First-principles data

| Compound | Symmetry | System | Method | Remark | Formation energy [eV] |
|---|---|---|---|---|---|
| ZnGa6SiN8 | P-42m | neutral N vacancy (V_N) (next to 3 Ga and 1 Si), vs. pure elements, 32 atoms/cell | PBE+D3 | doubtful: it includes the strain energy of another functional's geometry | 4.47 |
| ordered GeS0.5Se0.5 | R3m | neutral S vacancy (V_S), vs. pure elements, 28 atoms/cell | LAK | doubtful: it includes the strain energy of another functional's geometry | 1.96 |
| MnCoPt3Ni3 | P-4m2 | neutral antisite Pt on the Co sublattice (Pt_Co), vs. pure elements, 32 atoms/cell | MACE-MPA-0 (machine-learned potential) | - | 0.10 |
| Mo4S6TeSe | Cm | neutral antisite Se on the S sublattice (Se_S) (site 4 of 6), vs. pure elements, 24 atoms/cell | DFT-LDA | - | 0.76 |